Compound, Symmetry, Theory, Longitudinal speed of sound in a polycrystal [km/s], Transverse speed of sound in a polycrystal [km/s], Elastic Debye temperature [K]
Pt2V3Ti3, "R32, rhombohedral", HSE03, 6.015, 3.338, 453.4